Computed values

Li2HfTiIr2GeSi in P-4m2, #115, temperature: 900, bands: hse06, carriers: holes, doping: 19 / AMSET without the carriers' screening of phonons (r²SCAN's bands fitted to HSE06's, with spin-orbit coupling) / hole mobility at 900 K (AMSET): 16 cm²/Vs / μh (AMSET, 900 K, second-best axis): 19 cm²/Vs / Fröhlich scattering fraction for holes in the impurity-free crystal at 900 K: 98 % / inverse hole lifetime due to polar phonons in the impurity-free crystal at 900 K: 118.9 per ps / AMSET-calculated mobility at 900 K for a hole concentration of 10¹⁹ cm⁻³: 15 cm²/Vs / σ (p = 10¹⁹ cm⁻³, 900 K, AMSET): 24 S/cm
KMgBi in P4/nmm, temperature: 900, bands: hse06, carriers: holes, doping: 19 / AMSET without the carriers' screening of phonons (r²SCAN's bands fitted to HSE06's, with spin-orbit coupling) / hole mobility at 900 K (AMSET): 14 cm²/Vs / μh (AMSET, 900 K, second-best axis): 21 cm²/Vs / Fröhlich scattering fraction for holes in the impurity-free crystal at 900 K: 94 % / inverse hole lifetime due to polar phonons in the impurity-free crystal at 900 K: 238.2 per ps / AMSET-calculated mobility at 900 K for a hole concentration of 10¹⁹ cm⁻³: 13 cm²/Vs / σ (p = 10¹⁹ cm⁻³, 900 K, AMSET): 22 S/cm